Calculated properties

LAK on r²SCAN geometries predicts that an O atom (bonded to 1 In, 1 Ga and 1 Zn; 3.45 Å from the defect) at interstitial H (charge -1; as a hydroxyl; nearest metals In at 2.5 Å, Ga at 2.5 Å, Ga at 2.6 Å, Zn at 2.6 Å and In at 3.1 Å) in reduced-density amorphous InGaZnO4 (ρ = 5.53 g cm⁻³) (remark: such values missed their lab check; a learned potential made the glass; metals trap two of the electrons, and in HSE06 such forms are almost never as stable as charge +1; includes a lasting rearrangement of the glass) has a C_Q(¹⁷O) of 3.93 MHz.
LAK on r²SCAN geometries predicts that heavily doped β-Ga2O3 (C2/m) in which Cl occupies 1.11% of the O positions (N_Cl = 6.3×10²⁰ cm⁻³) (periodic array of neutral dopants, site beside 3 Ga (1 of them tetrahedral), at the undoped r2SCAN lattice, no spin-orbit coupling) (remark: the same calculation in HSE06 missed its lab check) has a Drude optical mass parallel to a for the undoped host bands rigidly filled with the same number of conduction electrons of 0.400 m_e, a m_opt,b of the pristine host under rigid-band electron doping to the same carrier concentration of 0.393 m_e and a m_opt along c* of the pristine host under rigid-band electron doping to the same carrier concentration of 0.386 m_e.
scalar-relativistic MP2 predicts that the isolated neutral Fe–Os diatomic system (energies in the center-of-mass system, classical scattering by the repulsive branch of the lowest state identified) (remark: not checked against measurements; less sure, as one determinant describes the pair poorly; far from CCSD(T), as second order isn't enough) has a transport cross section at 100 eV of 3.93 Å².
harmonic transition-state theory on RPBE//rev-vdW-DF2 predicts that the surface step CH2C(O)O* + O* → CHC(O)O* + OH* on the (111) face of iridium has a log10 of the forward rate coefficient in s⁻¹ per surface site at 200 °C, for unit coverages of the reactants of -2.3, a log10 of the forward rate coefficient in s⁻¹ per surface site at 300 °C, for unit coverages of the reactants of 0.4, a log10 of the forward rate coefficient in s⁻¹ per surface site at 400 °C, for unit coverages of the reactants of 2.3 and a log₁₀(k_−1/s⁻¹), reverse step, per site with θ = 1 for each reacting adsorbate, T = 300 °C of 0.6.
ωB97M-V//ωB97X-D3(BJ) predicts that dissociative electron attachment to gas-phase Mo(PF3)5 forming PF3⁻ and Mo(PF3)4 (remark: not checked against measurements) has a thermochemical reaction threshold ΔE(0 K) of 1.99 eV.
ωB97M(2)//PBE0-D3(BJ) predicts that the gas-phase reaction Mn(MeCp)(CO)3 + NH3 → Mn(NH2)(CO)3 + MeCpH (remark: not checked against measurements; far from the other functionals) has a reaction enthalpy at 298 K of 313.4 kJ/mol.
r²SCAN gives the H interstitial paired with the O interstitial (H_i–O_i) in diamond cubic Si (spin-polarized, total moment 0 μB at charge state +1 and 1 μB at charge state 0) (remark: one charge is never the lowest (negative U)) a mass-weighted lattice relaxation ΔQ between the +1 and 0 charge states of 0.77 amu^½ Å and a max. atomic displacement, +1/0 of 0.08 angstrom.
rev-vdW-DF2 predicts that Zn in place of one Si atom 0.6 Å below the Si-terminated C54-TiSi2(111) surface (axes a < b < c) (remark: the clean surface is partly reconstructed) has a signed vertical distance of Zn above the clean slab's top atoms of -0.38 angstrom, an off-centre displacement of the zinc atom of 0.24 angstrom, a shortest Zn–Si distance of 2.46 angstrom, a shortest Zn–Ti distance of 2.59 angstrom, an AIM atomic charge q_Zn of -0.29 e and a largest atomic displacement in the host lattice of 0.14 angstrom.
r²SCAN gives V_O + H near the interface of a-HfO2 on a-In2O3 (1.3 Å from interface 1 on the amorphous In2O3 side) (remark: one site in one model; the passivant doesn't stay bonded at the defect; its depth differs with its charge; this method missed its lab check) an O-H bond distance, charge state +3 of 0.993 angstrom, a harmonic O-H stretch wavenumber, charge state +3 of 3134 cm^-1, an anharmonic O-H stretch wavenumber, charge state +3 of 2738 cm^-1, a harmonic O–²H stretching frequency, charge state +3 of 2281 cm^-1 and an anharmonic ν(O-D), q = +3 of 2078 cm^-1.
harmonic transition-state theory on optB88-vdW//rev-vdW-DF2 gives the reaction Si2H6* → SiH3SiH2* + H* on Mo(110) precovered with 8.0 O per nm² (1.12 nm² cell) (remark: the same calculation in rev-vdW-DF2 missed its lab check on clean surfaces' barriers; the layer rearranges into a higher form than its reference, and a lower one may exist) a common logarithm of the reaction probability per surface collision from the gas phase at 300 °C, layer blocking not included of 0.0.
r²SCAN gives the Y self-interstitial (Y_i) in Al2Y (space group Fd-3m, #227) (after kicking one aluminum atom out of its site) a ΔV_rel, 192-site supercell of 46.1 Å^3 and a shortest defect–Al distance of 2.93 angstrom.
optB88-vdW//rev-vdW-DF2 predicts that the reaction SiF* → F* + Si* on Si-terminated hexagonal MoSi2(10-11) (remark: not checked against measurements) has a ΔE_r (each adsorbed species calculated separately) of 0.07 eV.
r²SCAN predicts that the Σ3 (110) twist grain boundary in CsCl-type IrAl has a nearest-neighbor Al-Al distance (shortest) of 2.69 angstrom, a shortest Al-Ir contact of 2.53 angstrom and a nearest-neighbor Ir-Ir distance (shortest) of 2.74 angstrom.
CCSD(T)//ωB97X-D3(BJ) predicts that the splitting of a free Si(SiCl3)Cl molecule into neutral Si(SiCl3) and Cl fragments (remark: not checked against measurements) has a 0 K bond dissociation energy of 4.20 eV.
PBEsol ΔSCF on HSE06 geometries predicts that an O atom (bonded to 3 Al at 1.75 to 1.87 Å; 3.0 Å from the defect's centre; 3.4 Å into the amorphous Al2O3 from the interface) at an O vacancy (charge +2; 5.4 Å into the amorphous Al2O3 from the interface) in a stack of a-Al2O3/β-Ga2O3(-201) (remark: atoms' shifts narrowly missed their lab check; one small model of the interface; the glass has partly ordered; includes a wider rearrangement of the stack; atoms move off their sites; includes this model's interface dipole) has a core-level O 1s binding-energy shift (relative to the mean line inside the β-Ga2O3 without the defect) of 0.94 eV, an initial-state part of the O 1s shift (relative to the mean line inside the β-Ga2O3 without the defect) of -0.15 eV and a final-state (screening) part of the O 1s shift (relative to the mean line inside the β-Ga2O3 without the defect) of 1.09 eV.
r²SCAN gives an In atom (bonded to 6 O; 3.81 Å from the defect) at interstitial H (charge -1; as H on metal; nearest metals In at 1.7 Å, In at 1.9 Å, In at 2.7 Å, In at 2.8 Å and In at 3.4 Å) in a-InZnO (In:Zn = 1:1) (remark: not checked against measurements; a learned potential made the glass; usually not the lowest form at this charge; without the cell's charged background, about 0.2 eV higher per unit of positive charge; with the core hole its sign may differ) an In 1s binding energy shift in the initial-state approximation, relative to the In mean in the pristine film of -0.24 eV and an In 1s binding energy shift in the initial-state approximation, relative to the same atom without the defect of 0.02 eV.
r²SCAN gives an O atom (bonded to 1 In and 3 Zn; 3.33 Å from the defect) at an O vacancy holding one H (charge +1; as H on metal; the missing O was bonded to 4 Zn; nearest metals Zn at 1.9 Å, Zn at 2.1 Å, Zn at 2.4 Å, Zn at 2.8 Å and Zn at 2.9 Å) in amorphous In-Ga-Zn oxide (In:Ga:Zn = 1:1:4) (remark: not checked against measurements; a learned potential made the glass; without the cell's charged background, about 0.2 eV higher per unit of positive charge; with the core hole its sign may differ) an O 1s binding energy shift in the initial-state approximation, relative to the O mean in the pristine film of 0.14 eV and an O 1s binding energy shift in the initial-state approximation, relative to the same atom without the defect of 0.03 eV.
HSE06 gives the O self-interstitial (O_i) in bixbyite In2O3 (total magnetic moment 0 μB for q = +2 and 1 μB for q = +1, metastable configuration at q = +2) a (+2/+1) defect level above the top of the valence band of 0.62 eV and a (+2/+1) defect level below the bottom of the conduction band of 1.99 eV.
RPBE//rev-vdW-DF2 gives CHCN on (010)-oriented NiSi with a mixed Ni/Si terminating layer (crystal axes chosen so that b < a < c) (remark: the same calculation in rev-vdW-DF2 missed its lab check) a formation energy relative to CH4(g), NH3(g) and H2(g) of 3.94 eV.
r²SCAN predicts that a freestanding (001) thin film (t = 1.18 nm) of NbAs (space group I41md, #109) (non-symmetric slab, 8 layers of atoms, niobium-terminated upper face decorated with ordered fluorine adatoms (8.3 nm⁻²), at 300 K, current parallel to the more resistive <100> axis in the film plane) (remark: not checked against measurements; for the clean film: magnetic here, unlike the bulk, perhaps spuriously) has a ballistic conductance normalized to the clean-film value in the same crystallographic direction of 0.867.
r²SCAN gives a Ga atom (bonded to 4 O; 2.78 Å from the defect) at an O vacancy (charge +2; the missing O was bonded to 1 Ga and 2 Zn; nearest metals Zn at 1.9 Å, Ga at 2.4 Å, Zn at 2.5 Å, Ga at 2.8 Å and Zn at 3.6 Å) in amorphous indium gallium zinc oxide with an atomic ratio of In:Ga:Zn = 1:3:6 (remark: not checked against measurements; a learned potential made the glass; without the cell's charged background, about 0.2 eV higher per unit of positive charge; with the core hole its sign may differ) a Ga 1s binding energy shift in the initial-state approximation, relative to the Ga mean in the pristine film of 0.15 eV and a Ga 1s binding energy shift in the initial-state approximation, relative to the same atom without the defect of 0.01 eV.
r²SCAN + a Boltzmann-Landauer line model gives a polycrystalline fcc Al interconnect line with no liner (trench depth = 2 × width, 295 K, diffuse wall scattering, grains as long as the line is wide) (remark: not checked against measurements; some of the line model's inputs missed their lab checks) a resistivity from phonon scattering of 2.15 μΩ cm, a resistivity added by wall scattering (10 nm wide trench) of 3.87 μΩ cm, a resistivity added by wall scattering (20 nm wide trench) of 1.92 μΩ cm, a resistivity added by grain-boundary scattering (10 nm wide trench) of 3.88 μΩ cm and a resistivity added by grain-boundary scattering (20 nm wide trench) of 1.94 μΩ cm.
r²SCAN+rVV10 gives a top Zn atom (originally bonded to 3 O) carrying 1 CF3COO (the surface has 1 H on its O atoms) on clean w-ZnO(10-10) (lateral cell area of 1.34 nm²) a Bader partial charge on the zinc atom of 1.34 e, a sum of the Bader charges of the ligands of -0.74 e, an outward displacement of the Zn atom of 0.32 angstrom, a smallest bond length linking the zinc atom to the surface of 1.92 angstrom and a number of remaining Zn–surface bonds of 3.
HSE06 gives V_O + N near the interface of a-SiO2 on a-InGaZnO4 (0.7 Å from interface 2 on the amorphous InGaZnO4 side) (remark: one site in one model; not checked against measurements) an energy required to remove the N atom to a free neutral atom at fixed defect charge +1 of 3.96 eV and an energy required to remove the N atom to a free neutral atom at fixed defect charge 0 of 4.94 eV.
a collision-limit estimate on ωB97M-V//PBE0-D3(BJ) gives the gas-phase reaction CrF3 → CrF2 + F (remark: not checked against measurements) a log10 of an upper bound on the high-pressure rate constant in s⁻¹ at 200 °C of -31.8, a log10 of an upper bound on the high-pressure rate constant in s⁻¹ at 300 °C of -23.3 and a log10 of an upper bound on the high-pressure rate constant in s⁻¹ at 400 °C of -17.3.
r²SCAN predicts that an interstitial Cu in organosilicate glass (SiCOH), CH3/Si = 1/3 (in charge state +1, E_F = (E_VBM + E_CBM)/2, averaged over the most favourable site per cell) (remark: not checked against measurements; the glass is a bond-switching model) has a formation energy with μ_Cu = E(bulk Cu) of 2.24 eV and a solution energy (atomic Cu reference) of -1.66 eV.
r²SCAN+rVV10 gives a single Ru adatom on a pseudomorphic Ni monolayer on Ru(0001) (remark: not checked against measurements; the adatom is metastable, as it's lower once it enters or rearranges the surface; it may sink or react before it hops; it's partly embedded in the top layer; the added element's arrangement is assumed) an activation energy for adatom hopping along the easiest direction of 0.519 eV.
PBE0-D3(BJ)//ωB97X-D3(BJ) gives the gas-phase ion-pair formation e⁻ + SiCl3(NH2) → SiCl3⁺ + NH2⁻ + e⁻ (remark: not checked against measurements) a thermochemical reaction threshold ΔE(0 K) of 11.89 eV.
r²SCAN gives a Ga atom (bonded to 4 O; 2.63 Å from the defect) at an O vacancy holding two H (charge +2; as one H on metal and a hydroxyl; the missing O was bonded to 3 Ga; nearest metals Ga at 2.0 Å, Ga at 2.2 Å, Ga at 2.6 Å, Ga at 3.2 Å and Ga at 3.4 Å) in a-InGaO (In:Ga = 1:5) (remark: not checked against measurements; a learned potential made the glass; without the cell's charged background, about 0.2 eV higher per unit of positive charge; with the core hole its sign may differ) a Ga 1s binding energy shift in the initial-state approximation, relative to the Ga mean in the pristine film of 0.28 eV and a Ga 1s binding energy shift in the initial-state approximation, relative to the same atom without the defect of 0.03 eV.
r²SCAN+rVV10 gives the H2O adsorption complex on clean Co(0001) (intact molecule, surface coverage 1.19 nm^-2) a d_min(O_ads-Co_surf) of 2.17 angstrom and a largest-magnitude change in O-H bond length on adsorption (signed) of 0.007 angstrom.
ωB97M-V//PBE0-D3(BJ) predicts that the gas-phase reaction Zr(NMe2)4(OH2) → Zr(NMe2)4 + H2O (remark: not checked against measurements) has a bond dissociation energy at 298 K (as an enthalpy) of 31.9 kJ/mol, a Gibbs free energy of reaction at 298 K and 1 bar of -10 kJ/mol, a Gibbs free energy of reaction at 500 K and 1 bar of -38 kJ/mol and a Gibbs free energy of reaction at 700 K and 1 bar of -65 kJ/mol.
DD-PBE0 on HSE06 geometries predicts that a C-on-Al substitution (CAl) in w-AlN (charge +2, spin 1/2, about Cs symmetry, nucleus: C with 3 N at 1.41 Å, part of the defect, 2.76 Å from the atom with the most spin) has an A_iso(¹³C) of 2.36 MHz, an axial component b of the carbon-13 hyperfine tensor (A∥ = a + 2b) of 0.51 MHz and a Voronoi atomic spin population ρ of 0.004 electrons.